DFT results

pyrochlore Y₂Mn₂O₇ by r2SCAN+U → compression modulus 205 GPa
orthorhombic Ni₃(AsO₄)₂ by hybrid DFT (HSE06) (remark: with a line 89% as strong at 686 cm⁻¹) → ν (strongest IR line, HSE06) 805 cm^-1
rock-salt YN by DD-r2SCANH with spin-orbit coupling → calculated band gap 1.15 eV; vs experiment: band gap = 1.5 eV
BiGeTe₃ [R3̄], temperature: 300 by Boltzmann equation in r2SCAN+rVV10 → directionally averaged lattice thermal conductivity κL at 300 K from the r2SCAN phonon BTE 2.06 W/(m K), lowest directional κL at 300 K (r2SCAN, phonon BTE) 0.84 W/(m K), lattice thermal conductivity anisotropy ratio κ_max/κ_min at 300 K (BTE, r2SCAN) 3.17, average phonon broadening relative to mode frequency at 300 K from the BTE with the r2SCAN functional 1.47 %, fraction of the phonon thermal conductivity carried by interband tunneling at 300 K (r2SCAN BTE) 3.85 %
AlAsO4 [I-4] by DFT (r2SCAN) → ΔEf -2.16 eV atom⁻¹; vs experiment: AlAsO4 (P3121): formation enthalpy = -1431.1 kJ/mol (298.15 K)
SrSn₃Te₄ [Pm], start: r²SCAN, carriers: holes by G0W0@r2SCAN → mh* (G0W0, lightest direction) 0.06 m₀, hole mass mh at the G_0W_0 level (max. over directions) 0.12 m₀, assured hole density-of-states effective mass (G0W0) 0.08 m₀, Nv*K* (holes, G_0W_0) 1.1, assured hole Fermi-surface complexity factor Nv*K* at the G₀W₀ level 0.9
Ti₃Fe₅P₄ [Pm] by DFT (r2SCAN) → volume per atom 12.2 Å3/atom
HfSiO₄ [Cmmm] by DFT (r2SCAN) → compression modulus 266 GPa
Zr₄GaC₂ [P6₃/mmc] by DFT (r2SCAN) → magnetic moment 0.00 μB/atom
zinc-blende CdSe [F4̄3m] by strained cells' levels (r2SCAN, without spin-orbit coupling) → deformation potential Ξ of the conduction band 4.1 eV
Li₃TaO₄ [P2/c] by r2SCANh → magnetic moment 0.00 μB/atom
Ag₃Sb [Pmmn], (012) face by DFT (r2SCAN) → work function φ 4.24 eV
Y₃ZrO [P4/mmm], (111) face by r2SCAN+rVV10 → surface formation energy 1.32 J m-2
Pr₅As₄S [I4/m] by DFT (r2SCAN) → shear modulus 50 GPa, Young's modulus (Y) 124 GPa
Cu2CdSnSe3S [Cm] by hybrid DFT (HSE06) → lattice contribution to the thermal conductivity at 300 K, maximum over all directions (Boltzmann transport, HSE06) 5.43 W/(m K)
MnCo₃Ge₂ [P3̄m1], transition: Curie by r2SCAN linear response → linear-response mean-field estimate of the Curie point 1271 K, paramagnetic Curie temperature θp from linear-response theory 1041 K, width of the magnon spectrum calculated by linear response 618 meV, spin stiffness D from linear-response theory 479 meV Å²
ErIrGe₂ [Immm], (101) face by DFT (r2SCAN) → surface formation energy 1.48 J m-2
KNaTiO₃ [C2/c] by DFT (r2SCAN) → shear modulus 30 GPa, Young's modulus (Y) 79 GPa
SrNb₈O₁₄ [Pbam] by AMSET without the carriers' screening of phonons (r2SCAN's bands fitted to HSE06's, with spin-orbit coupling) → μh (AMSET, 600 K) 1 cm² V⁻¹ s⁻¹, p-type PF_max (AMSET, 600 K) 2.4 μW/(cm K²), Seebeck coefficient calculated with AMSET at 600 K and a hole concentration of 10¹⁹ cm⁻³ 568 μV K⁻¹, peak p-type ZT at 600 K with an assumed lattice thermal conductivity 0.14, second-best-axis μp at 600 K computed with AMSET 0.0 cm² V⁻¹ s⁻¹, polar optical phonon scattering rate of holes in the pure crystal at 600 K 353.1 per ps
Y₅N₄ [P3̄m1], (022̄7) face by DFT (r2SCAN) → surface formation energy 1.05 J m-2
Sr2Ni3Si2 [Pmma] by DFT (r2SCAN) → calculated band gap 0.00 eV
LiNi6Si4 [P-6m2], elements: Ni and Si by DFT (r2SCAN) → lowest Ni–Si antisite pair formation energy 2.18 eV
Ni₅Zn₂Ge [I4/mmm] by DFT (r2SCAN) → electrical resistivity of a square nanowire 8 nm wide at 300 K (r2SCAN, with any SOC correction) 19.7 micro-ohm cm, Drude relaxation time at 300 K 15.7 fs, phonon contribution to the resistivity at 77 K from Ziman's formula with the r2SCAN functional and any spin-orbit coupling (SOC) correction 2.27 micro-ohm cm, r2SCAN plasma frequency 4.83 eV, r2SCAN phonon-limited temperature coefficient of resistivity α at 300 K with any correction for spin-orbit coupling 0.358 % per K, r2SCAN electrical resistivity anisotropy ratio (max/min, including any SOC correction) 1.49
Ca₂BN [Pnma] by DFT (r2SCAN) → volume per atom 19.1 Å3/atom
keithconnite (Pd₂₀Te₇), (022̄1) face by DFT (r2SCAN) → surface formation energy 0.89 J m-2
distorted perovskite CaHfS₃ by hybrid DFT (HSE06) → calculated direct gap Eg^dir 2.34 eV, bandgap calculated with spin–orbit coupling (SOC) 2.28 eV
FeAs2S4 [Pnma] by derived from displacements and Berry phases for the dielectric response (r2SCAN) → lowest polar phonon frequency 51 cm^-1
HfTaB₂ [Amm2] by DFT (r2SCAN) → density ρ 13.18 g/cm³, decomposition energy (negative if stable) 10 meV atom⁻¹, cohesive energy 7.51 eV atom⁻¹, DOS(EF) 0.30 per eV per atom
Hf₂NiGe [P2₁/m] by DFT (r2SCAN) → volume per atom 17.3 Å3/atom
Al4SnO8 [C2/m] by DFT (r2SCAN) → volume per atom 10.5 Å3/atom
Y₂Te₃ [Fddd] by hybrid DFT (HSE06) → calculated direct gap Eg^dir 1.17 eV
BiIrTe [P213] by DFT (r2SCAN) → lattice thermal conductivity along the a axis at 300 K from the Boltzmann transport equation with r2SCAN 12.17 W/(m K), component of the lattice thermal conductivity tensor along b at 300 K (DFT-r2SCAN, BTE) 12.17 W/(m K), c-axis phonon thermal conductivity κph at T = 300 K (Boltzmann transport equation, r²SCAN meta-GGA) 12.17 W/(m K), thermal-conductivity-weighted median phonon mean free path at 300 K from r2SCAN BTE calculations 115.2 nm, direction-averaged phonon thermal conductivity of the isotopically pure crystal at 300 K from the Boltzmann transport equation with r2SCAN 12.31 W/(m K), 4-phonon to total scattering rate ratio for heat-carrying modes (phonon BTE, r2SCAN, 300 K) 3.8 %